According to SevenNet-0+D3(BJ) (machine-learned potential), Ge5SiN8 in F-43m, #216 (remark: without LO-TO splitting) has a top optical phonon of 801 cm⁻¹.

At the PET-OMat-S+D3(BJ) (machine-learned potential) level, CsRbGa2BrCl5 in Imm2 shows a volume of 29 Å³ per atom.

According to r2SCAN+SOC, Ba3Au2 in R-3 (+2% biaxial strain in the (0001) plane) has a density of states within about 0.4 eV of the Fermi level of 0.826 states/eV per atom.

At the PBE+D3(BJ) level, Al2SeS in P6_3mc, #186 shows a static permittivity of 8.

According to PET-OMAD-S (machine-learned potential), Pb3SiS8 in R-3m has a volume of 23 Å³ per atom.

According to r²SCAN, PbCd5S2Se4 in Cm, #8 (uniaxial strain ∥ [010]: -1.5%) has an energy relative to the unstrained cell of 0.936 meV/atom and a uniaxial stress, positive in tension of -0.607 GPa.

At the r²SCAN level, SnBi in I-4m2, #119 shows a density of states within about 0.2 eV of the Fermi level of 0.503 states/eV per atom, a mean Fermi velocity of 11.24 10⁵ m/s and an energy relative to the Cmce structure of -31.79 meV/atom.

At the r²SCAN level, LaTiO3 in Pm-3m (on the lattice of LaCoO3) shows a density of states within about 0.2 eV of the Fermi level of 0.356 states/eV per atom.

According to rigid-ion Morse (force field), Mg2ZnO3 in P-3m1 (remark: without LO-TO splitting) has a top optical phonon of 713 cm⁻¹.

At the WC level, CsCl-type cobalt aluminide (remark: without LO-TO splitting) shows a top optical phonon of 339 cm⁻¹.

At the LDA level, InGaPAs in P3m1 shows a lowest optical phonon at the zone centre (negative if imaginary) of 53.22 cm⁻¹.

At the PBEsol level, AuYSe2 in P3m1, #156 shows a volume of 26 Å³ per atom.